r²SCAN predicts that the (100) RuPdGeSi surface (P21, #4) (4.8 Å film) (remark: doubtful: the cells may differ in a second way, such as a distortion that only some of them made, so their differences needn't come from the stated change) has a density of states within about 0.2 eV of the Fermi energy of 0.302 states/eV per atom.
PBEsol gives the (110) Ta2GaAl surface (Pmmm, #47) (11.6 Å film) a density of states within about 0.2 eV of the Fermi energy of 0.530 states/eV per atom.
r²SCAN gives a film with its surfaces parallel to the (111) planes of Mg3Sc (about 8 Å thick) a density of states within about 0.2 eV of the Fermi energy of 0.840 states/eV per atom.
PBEsol predicts that a film with its surfaces parallel to the (001) planes of VW2 (about 13 Å thick ({110} on the underlying cubic axes), with Re for the outermost W) has a density of states within about 0.2 eV of the Fermi energy of 0.601 states/eV per atom.
PBE predicts that the (100) Hf3Zr2N5 surface (C2/m, #12) (4.7 Å film) has a density of states within about 0.2 eV of the Fermi energy of 0.320 states/eV per atom.
PW91 predicts that LuScSbBi (R3m) has a density of states within about 0.2 eV of the Fermi energy of 0.175 states/eV per atom and an average Fermi velocity of 6.593 10⁵ m/s.
r²SCAN predicts that HfTiSi2 (P21/m, #11) has a density of states within about 0.2 eV of the Fermi energy of 0.252 states/eV per atom.
PBEsol predicts that the (001) arsenopyrite-type CoSb2 surface (8.6 Å film) has a density of states within about 0.2 eV of the Fermi energy of 0.587 states/eV per atom.
PBEsol predicts that PbGe (F-43m, #216) has a density of states within about 0.2 eV of the Fermi energy of 0.192 states/eV per atom and an average Fermi velocity of 7.929 10⁵ m/s.
LDA gives the (110) surface of MgIn (P4/mmm) (4.6 Å film) (remark: doubtful: the k-mesh, or the interpolation on it, may be too coarse) a density of states within about 0.2 eV of the Fermi energy of 0.499 states/eV per atom.
PBEsol gives the (10-11) Sn4As3 surface (R-3m, #166) (7.0 Å film) a density of states within about 0.2 eV of the Fermi energy of 0.305 states/eV per atom.
PBEsol gives the (111) Cu3Au-type MnNi3 surface (6.1 Å film) a density of states within about 0.2 eV of the Fermi energy of 1.288 states/eV per atom, a DOS spin polarization near EF of -36.04 % and a largest single-site spin moment (m_max) of 3.419 μB.
rev-vdW-DF2 predicts that the (10-10) hexagonal Pd2Ge surface (P-62m, #189) (11.5 Å film) has a density of states within about 0.2 eV of the Fermi energy of 0.281 states/eV per atom.
revPBE gives a sheet of 1T-TaS2 (P-3m1) (2 layers) a density of states within about 0.2 eV of the Fermi energy of 0.487 states/eV per atom.
r²SCAN predicts that the (100) YAlSi surface (Cmcm, #63) (8.0 Å film) has a density of states within about 0.2 eV of the Fermi energy of 0.437 states/eV per atom.
PBEsol gives the (11-20) surface of RuIr (R-3m) (6.7 Å film) a density of states within about 0.2 eV of the Fermi energy of 1.346 states/eV per atom.
PBEsol predicts that the (010) CoNiGeSi surface (Pmn21, #31) (5.3 Å film) has a density of states within about 0.2 eV of the Fermi energy of 1.066 states/eV per atom.
PBE predicts that the (110) BaHg surface (Pm-3m, #221) (11.6 Å film) has a density of states within about 0.2 eV of the Fermi energy of 0.841 states/eV per atom.
MS2 gives the (001) B31 MnP surface (11.7 Å film) a density of states within about 0.2 eV of the Fermi energy of 0.467 states/eV per atom, a DOS spin polarization near EF of -28.01 % and a largest single-site spin moment (m_max) of 2.298 μB.
PBEsol predicts that the (100) MnP-type NiGe surface (8.0 Å film) has a density of states within about 0.2 eV of the Fermi energy of 0.575 states/eV per atom.
rev-vdW-DF2 gives a free-standing 2D crystal of PbSnNF (Pmm2, #25) (3 layers) a density of states within about 0.2 eV of the Fermi energy of 0.276 states/eV per atom.
PBEsol gives the (110) Ru2CoPtAl4 surface (P4/mmm, #123) (8.4 Å film) a density of states within about 0.2 eV of the Fermi energy of 0.702 states/eV per atom.
r²SCAN gives BeAlB (F-43m, #216) a density of states within about 0.2 eV of the Fermi energy of 0.016 states/eV per atom.
PBE predicts that WPt3 (I4/mmm, #139) has a density of states within about 0.2 eV of the Fermi energy of 0.716 states/eV per atom and an average Fermi velocity of 4.107 10⁵ m/s.